SrMgZn2Ge2 (space group P-3m1), (11-20) surface, 10.7 Å film by HSE12s -> density of states within about 0.2 eV of the Fermi energy 0.068 states/eV per atom
hexagonal RuCu intermetallic (space group P-6m2, #187), (11-20) slab, t_film = 5.2 Å by r2SCAN -> density of states within about 0.2 eV of the Fermi energy 1.177 states/eV per atom
NaNb3O8 (space group Pmmn), N substituting for O (site 4 of 5), 1 in 32 by r2SCAN -> lattice constant a 3.794 Å, unit-cell parameter b 8.813 Å, cell parameter along the c axis 10.23 Å, average distance from the impurity site to the 2 nearest atoms 2.061 Å, atomic volume change ΔΩ/Ω_0 0.294 %
orthorhombic cesium rubidium palladium selenide CsRbPdSe2 (space group Imm2, #44) by vdW-DF-cx (remark: doubtful: it includes the strain energy of another functional's geometry) -> heat of formation -0.91 eV/atom